Calculated properties

tetragonal Ti4WPd3 (P4/mmm, #123); HISS; calculated band gap 0.00 eV
cubic Ti6PtSn (Pm-3, #200); PET-MAD-S 1.6 (machine-learned potential); bulk modulus 124 GPa
orthorhombic BaAu2Si2 (Fmmm, #69); DFT-PBEsol; atomic volume 20.6 Å³/atom
W6GeSi2 (P-62m), on the lattice of Ti6GeSi2; DFT-r2SCAN; density of states within about 0.2 eV of the Fermi energy 0.582 states/eV per atom
orthorhombic Li4CuNBr2 (Immm, #71); DFT-PBEsol; bulk modulus 37 GPa
BaMg4GeSi2 (P4/mmm); HISS+SOC; atomic volume 22.8 Å³/atom
tetragonal LuRuIrGa2 (I-4m2, #119); DFT-HSE06; density of states within about 0.2 eV of the Fermi energy 0.168 states/eV per atom; Hill-averaged shear modulus GH 21.84 GPa; polycrystalline Young's modulus (Hill) 62.27 GPa; elastic constant C11 239.8 GPa; elastic constant C12 86.44 GPa; elastic constant C13 100.9 GPa
hexagonal CaCu2Au3 (P6/mmm, #191), at the lattice parameters of CaCu2Zn3; HISS; calculated band gap 0.00 eV